Calculated properties

Ti₆Sn₂O (Fm-3m, #225), (111) surface plane, film thickness 9.5 Å / hybrid DFT (HSE06) (remark: doubtful: it includes the strain energy of another functional's geometry) / surface energy γ: 1.70 J/m²